PBEsol+D3(BJ) run on Ga5AlN6 (Cm), +4.5% biaxial strain in the (100) plane finished: theoretical smallest direct gap = 1.338 eV
PBEsol run on TiO2 (P3221), +1.6% biaxial strain in the (0001) plane finished: lowest optical phonon at the zone centre (negative if imaginary) = 36.17 cm⁻¹
WC run on tetragonal TaVC2 (#123) finished: theoretical band gap = 0.00 eV
mBJ run on rhombohedral Na3SbSeS3 (#160) finished: theoretical band gap = 2.65 eV
PBEsol run on TiSnO4 (I-4m2) finished: energy of formation = -2.36 eV/atom
PBEsol run on tetragonal ordered AlP0.75As0.25 (#121), (001) in-plane biaxial strain of +1%, no out-of-plane cell relaxation finished: lowest optical phonon at the zone centre (negative if imaginary) = 123.3 cm⁻¹, mean electronic relative permittivity = 8.670, long-wavelength refractive index (mean over directions) = 2.945
r2SCAN run on orthorhombic NbTiZrN3 (#44), under biaxial strain of +1.6% in the (001) plane finished: density of states within about 0.2 eV of the Fermi level = 0.406 states/eV per atom
PBE0+D3(BJ)-ATM run on tetragonal NaLuSSe (#109), uniaxially strained by +0.5% along [110] finished: theoretical band gap = 3.58 eV
SevenNet-l3i5 (machine-learned potential) run on tetragonal SnCoRu2 (#131) finished: energy of formation = 0.14 eV/atom
PBEsol run on Nb2ZrN3 (I4/mmm) finished: density of states within about 0.2 eV of the Fermi level = 0.417 states/eV per atom
PET-OMAD-S (machine-learned potential) run on tetragonal SnTi2CaS6 (#123) finished: energy of formation = -1.09 eV/atom
r2SCAN run on orthorhombic Co2Ba4Sb2O9 (#69) finished: largest spin moment on one atom = 2.220 μB
mBJ run on rhombohedral ZnMg6S7 (#166) finished: mean electron mass = 0.49 m_e
AM05 run on PtNiGeSi (P21/m), +1.5% uniaxial strain along [010] finished: volume = 14.1 Å³/atom
WC run on tetragonal ordered Hf0.5Zr0.5O2 (#115), under biaxial strain of -1.2% in the (001) plane finished: theoretical band gap = 4.29 eV
PBEsol run on Ti2CoNi3Si6 (Amm2), +1% uniaxial strain along [001] finished: lattice constant a = 3.828 Å, lattice constant b = 10.97 Å, lattice constant c = 7.776 Å, density = 5.075 g/cm³, mean distance to the nearest neighbour = 2.339 Å, shortest distance from Ni to its first shell of neighbours = 2.334 Å